DFT results

SrAgBi (F-43m) by optB88-vdW (remark: doubtful: it includes the strain energy of another functional's geometry) -> formation enthalpy -0.58 eV per atom
silver fluoride (Ag₅F₆) (C2/m, #12) by DFT (PBEsol) -> formation enthalpy -0.91 eV per atom
Sr₂PdAg intermetallic (Fm3̄m, #225) by PET-MAD-S 1.6 (machine-learned potential) -> formation enthalpy -0.40 eV per atom
Co2Ni3Cu (P-3m1) by SOGGA (remark: doubtful: it includes the strain energy of another functional's geometry) -> formation enthalpy 0.05 eV per atom
MgSi₂O₅ (Cmcm, #63) by SevenNet-l3i5+D3(BJ) (machine-learned potential) -> formation enthalpy -2.65 eV per atom
Ni₂CuAg₅Al₂ intermetallic (Pm, #6) by DFT (r2SCAN) -> formation enthalpy 0.14 eV per atom
Ba₂Pt₃Zn₆ intermetallic (P6̄2m, #189) by hybrid DFT (HSE06) (remark: doubtful: it includes the strain energy of another functional's geometry) -> formation enthalpy -0.51 eV per atom
TaTiRu₆ intermetallic (Pmm2, #25) by hybrid DFT (HSE06) (remark: doubtful: it includes the strain energy of another functional's geometry) -> formation enthalpy -0.24 eV per atom
rhodium boride (Rh₂B) (Pnnm, #58) by BLYP (remark: doubtful: it includes the strain energy of another functional's geometry) -> formation enthalpy -0.21 eV per atom
Au₃La₃AsP₂H₃ (R3, #146) by DFT (r2SCAN) -> formation enthalpy -0.93 eV per atom
Al₆AsSb₅ (C2, #5) by DFT (LDA) (remark: doubtful: it includes the strain energy of another functional's geometry) -> formation enthalpy -0.18 eV per atom
yttrium indium selenide (Y₇In₂Se₃) (C2/m, #12) by DFT (PBEsol) -> formation enthalpy -1.01 eV per atom